compound  method  calculated band-gap energy [eV]  experiment
stibnite Sb2S3  GLLB-SC  2.2  band gap = 1.72 eV (stibnite)